First-principles data

SevenNet-l3i5 (machine-learned potential) predicts that MgScAlO4 (space group No. 160) (-0.8% uniaxial strain along [11-20]) has a volume of 11.0 Å³/atom.
HSE06@PBE gives NaLiTa2O6 (space group No. 225) a calculated band gap of 4.12 eV.
GFN1-xTB (tight binding) gives Ga6AlP2As5 (space group Cm) (-1% uniaxial strain along [100]) an energy relative to the unstrained cell of 0.433 meV/atom and a uniaxial stress, positive in tension of -0.598 GPa.
optB86b-vdW predicts that Ge4S2SeTe (space group Pm) has a volume of 23.5 Å³/atom.
r2SCAN meta-GGA gives LiPbTiH6 (space group No. 216) (+2% biaxial strain in the (001) plane) a net moment of 0.09 μB/atom.
SevenNet-0+D3(BJ) (machine-learned potential) predicts that SnSSe (space group P3m1) (+1.6% biaxial strain in the (0001) plane, other dimensions held) has an energy relative to the unstrained cell of 4.491 meV/atom and a mean in-plane stress, positive in tension of 1.841 GPa.
GGA-PBE gives a two-dimensional crystal of Sn2CO2 (+6% biaxial strain in its plane) a calculated band gap of 0.79 eV.
SevenNet-l3i5 (machine-learned potential) gives BaVBi2 (space group I4/mmm) a shear modulus (Hill average) of 13.74 GPa, a Young's modulus (Hill average) of 36.60 GPa, a Poisson's ratio (Hill average) of 0.332, a longitudinal speed of sound in a polycrystal of 2.684 km/s, a transverse speed of sound in a polycrystal of 1.347 km/s and an elastic Debye temperature of 139.9 K.
SevenNet-0 (machine-learned potential) gives NaLaSn2O6 (space group No. 121) a lowest optical phonon at the zone centre (negative if imaginary) of -142.3 cm⁻¹.
EAM (force field) gives WTa2 (space group No. 164) a lowest optical phonon at the zone centre (negative if imaginary) of 98.50 cm⁻¹.
vdW-DF-cx predicts that PbHgS2 (space group No. 160) has a calculated band gap of 0.89 eV.
Experiment gives Ga2O3 (R-3c) a band gap of 5.1 eV (α, corundum). HSE06+D3(BJ) predicts that α-Ga2O3 (space group R-3c) has a calculated band gap of 4.57 eV.